Computed values

Q: What does Boltzmann equation in r²SCAN+rVV10 give for the terbium iron chromium oxide Tb4FeCr3O12 (P21/c, #14) (remark: without scattering by spins)?
A: The ratio of the best direction's lattice thermal conductivity to the worst's at 300 K by the Boltzmann equation in r2SCAN is 1.14, the lattice thermal conductivity in its worst direction at 300 K by the Boltzmann equation in r2SCAN is 6.95 W/(m K) and the mean lattice thermal conductivity in r2SCAN with dispersion forces at 300 K is 7.4 W/(m K).

Q: What does r²SCAN, for the best-conducting or the mean polarisation give for Mo4O7F (P1, #1) (wavelength: 555, thickness: 200) (remark: above a zero of ε1 at 0.48 eV that is too damped to count)?
A: The energy of the lowest plasmon for the best-conducting or the mean polarisation is 11.74 eV.

Q: What does DFT-r2SCAN give for VBO4 (P21, #4)?
A: The formation energy is -2.49 eV/atom.

Q: What does r²SCAN, with independent particles give for the indium tin oxide In3SnO6 (R-3, #148)?
A: The film's extinction coefficient k at 365 nm is 0.04 and the film's refractive index n at 365 nm is 1.79.